1. CoNi2Si6 (P-3m1): revPBE density of electronic states g(E) within roughly 0.2 eV on either side of the Fermi level 0.201 states/eV per atom